DFT results

crystal	symmetry	system	functional	result
AgGaO₄Zn₂	I4̄2m, no. 121	at 16 GPa	r²SCAN	computed smallest direct gap 1.315 eV
Cd4ZnSTeSe3	C2	+1.6% uniaxial strain along [010]	M11	computed smallest direct gap 6.524 eV
Ga3AlTeSe3	P3m1	+1% biaxial strain in the (0001) plane	HSE06+D3	computed smallest direct gap 1.197 eV; energy relative to the unstrained cell 1.611 meV/atom; mean in-plane stress, positive in tension 1.057 GPa
Pb₄Sn₃Te₇	R3m, no. 160	-	LDA	computed smallest direct gap 0.437 eV